Computed values

Ga2Al2S2TeSe3 [P1] | PBEsol+D3 | energy of mixing from GaAlSSe2 and GaAlSTe2 in the Cc structure: 3.425 meV/atom
GaAlSTeSe [P1] | HSE06 (remark: doubtful: it includes the strain energy of another functional's geometry) | energy of mixing from GaAlSSe2 and GaAlSTe2 in the Cc structure: 9.160 meV/atom